{"compound": "a free-standing (001) film of 12 cation layers cut from polar orthorhombic (Pca21) Hf0.5Zr0.5O2", "system": "polar axis c, Hf and Zr in alternate planes, with 2 H2O taken up on each face and 1 × (H⁺ taken off on the positive face and H⁺ added on the negative face) per 26 Å² cell", "method": "r²SCAN+rVV10", "remark": "not checked against measurements", "mean bond length of O bound to 3 cations (at the polarization's negative face) [Å]": 2.10, "mean Bader charge of O bound to 3 cations (at the polarization's negative face) [e]": -1.31, "mean bond length of O bound to 4 cations (at the polarization's negative face) [Å]": 2.19, "mean Bader charge of O bound to 4 cations (at the polarization's negative face) [e]": -1.34, "mean bond length of OH bound to 1 cation (at the polarization's negative face) [Å]": 2.14, "mean Bader charge of OH bound to 1 cation (at the polarization's negative face) [e]": -0.69}
{"compound": "vacuum-separated ZrO2 (101) slab containing 8 cation planes and constructed from the tetragonal structure (space group P42/nmc)", "system": "indexed with a = 3.6 Å, b = 3.6 Å, c = 5.2 Å, no adsorbates", "method": "r²SCAN+rVV10", "remark": "not checked against measurements", "mean bond length of O bound to 3 cations (at the surface) [Å]": 2.24, "mean Bader charge of O bound to 3 cations (at the surface) [e]": -1.34, "mean bond length of O bound to 4 cations (at the surface) [Å]": 2.21, "mean Bader charge of O bound to 4 cations (at the surface) [e]": -1.34}
{"compound": "anatase TiO2 (001) (bulk I41/amd, free-standing slab, 6 cation layers)", "system": "2 by 2 cell, each surface having taken up 3 HCl for every 57 Å²", "method": "r²SCAN+rVV10", "remark": "not checked against measurements; sensitive to the arrangement of H", "mean bond length of O bound to 3 cations (at the face with the higher vacuum level) [Å]": 1.96, "mean Bader charge of O bound to 3 cations (at the face with the higher vacuum level) [e]": -1.18, "mean bond length of OH bound to 2 cations (at the face with the higher vacuum level) [Å]": 2.05, "mean Bader charge of OH bound to 2 cations (at the face with the higher vacuum level) [e]": -0.62, "mean bond length of H2O bound to 1 cation (at the face with the higher vacuum level) [Å]": 2.14, "mean Bader charge of H2O bound to 1 cation (at the face with the higher vacuum level) [e]": 0.03}
{"compound": "a free-standing (110) film of 5 cation layers cut from polar orthorhombic (Pmn21) HfO2", "system": "indexed on a 3.4 × 5.1 × 3.8 Å cell, with 4 H2O taken up on each face per 47 Å² cell", "method": "r²SCAN+rVV10", "remark": "not checked against measurements", "mean bond length of O bound to 3 cations (at the surface) [Å]": 2.10, "mean Bader charge of O bound to 3 cations (at the surface) [e]": -1.31, "mean bond length of O bound to 4 cations (at the surface) [Å]": 2.18, "mean Bader charge of O bound to 4 cations (at the surface) [e]": -1.33, "mean bond length of OH bound to 1 cation (at the surface) [Å]": 2.15, "mean Bader charge of OH bound to 1 cation (at the surface) [e]": -0.70}
{"compound": "a free-standing (01-12) film of 8 cation layers cut from α (corundum, R-3c) Al2O3", "system": "indexed on a 4.8 × 4.8 × 13.0 Å cell, at +2% biaxial strain, bare", "method": "r²SCAN+rVV10", "remark": "not checked against measurements", "mean bond length of O bound to 3 cations (at the surface) [Å]": 1.85, "mean Bader charge of O bound to 3 cations (at the surface) [e]": -1.65, "mean bond length of O bound to 4 cations (at the surface) [Å]": 1.96, "mean Bader charge of O bound to 4 cations (at the surface) [e]": -1.68}
{"compound": "a free-standing (01-12) film of 8 cation layers cut from α (corundum, R-3c) Ga2O3", "system": "indexed on a 5.0 × 5.0 × 13.4 Å cell, with 1 H2O taken up on each face per 27 Å² cell", "method": "r²SCAN+rVV10", "remark": "not checked against measurements", "mean bond length of O bound to 3 cations (at the surface) [Å]": 1.95, "mean Bader charge of O bound to 3 cations (at the surface) [e]": -1.28, "mean bond length of O bound to 4 cations (at the surface) [Å]": 2.01, "mean Bader charge of O bound to 4 cations (at the surface) [e]": -1.30, "mean bond length of OH bound to 1 cation (at the surface) [Å]": 1.86, "mean Bader charge of OH bound to 1 cation (at the surface) [e]": -0.67}
{"compound": "unsupported w-AlN(0001) film (P6_3mc, 7 cation layers)", "system": "2×2 supercell, 3 OH⁻ adsorbed on the positive surface and as many H⁺ on the negative surface per 33 Å² cell", "method": "r²SCAN+rVV10", "remark": "not checked against measurements", "mean bond length of O bound to 3 cations (at the polarization's positive face) [Å]": 1.90, "mean Bader charge of O bound to 3 cations (at the polarization's positive face) [e]": -1.69}
{"compound": "free-standing rutile (P42/mnm) SnO2(100) slab with 6 cation layers", "system": "2×1 cell, with 1 × (O replaced by 2 Cl) on each face per 30 Å² cell", "method": "r²SCAN+rVV10", "remark": "not checked against measurements", "mean bond length of O bound to 3 cations (at the surface) [Å]": 2.08, "mean Bader charge of O bound to 3 cations (at the surface) [e]": -1.27}
{"compound": "c-CeO2(110) (fluorite, Fm-3m, free-standing slab, 8 cation layers)", "system": "each surface carrying 1 added H2O per 42 Å²", "method": "r²SCAN+rVV10", "remark": "not checked against measurements; sensitive to the arrangement of H", "mean bond length of O bound to 3 cations (at the face with the lower vacuum level) [Å]": 2.28, "mean Bader charge of O bound to 3 cations (at the face with the lower vacuum level) [e]": -1.15, "mean bond length of OH bound to 1 cation (at the face with the lower vacuum level) [Å]": 2.12, "mean Bader charge of OH bound to 1 cation (at the face with the lower vacuum level) [e]": -0.61, "mean bond length of OH bound to 3 cations (at the face with the lower vacuum level) [Å]": 2.52, "mean Bader charge of OH bound to 3 cations (at the face with the lower vacuum level) [e]": -0.68}
{"compound": "free-standing (01-11) film of 8 cation layers cut from hexagonal (P-3m1) La2O3", "system": "indexed with a = 3.9 Å, b = 3.9 Å, c = 6.1 Å, no adsorbates", "method": "r²SCAN+rVV10", "remark": "not checked against measurements", "mean bond length of O bound to 3 cations (at the surface) [Å]": 2.34, "mean Bader charge of O bound to 3 cations (at the surface) [e]": -1.37, "mean bond length of O bound to 4 cations (at the surface) [Å]": 2.35, "mean Bader charge of O bound to 4 cations (at the surface) [e]": -1.34, "mean bond length of O bound to 5 cations (at the surface) [Å]": 2.70, "mean Bader charge of O bound to 5 cations (at the surface) [e]": -1.44}